Calculated properties

According to DFT-PBEsol, WHg₂TlF₆ (space group Immm, #71) (remark: without LO-TO splitting) has a highest zone-center phonon of 649 cm⁻¹.

At the AM05 level, O substituting for N (next to 6 Ta) in Ta2Nb2CN3 (space group P-3m1) (8.33% O) shows a density of states within about 0.4 eV of the Fermi level of 0.348 states/eV per atom.

At the vdW-DF-cx level, a neutral Sn-on-Zn antisite in SnZnSe2 (space group Pmmn) (32-atom cell, from the pure elements) (remark: doubtful: it includes the strain energy of another functional's geometry) shows a formation energy of 0.53 eV.

According to DFT-r2SCAN, a neutral missing nitrogen atom in Li₄ZnN₂ (space group R3̄m, #166) (periodic cell with 28 atoms) (remark: doubtful) has a net spin moment of the cell of 0.156 μB and a largest spin moment on one atom of 0.012 μB.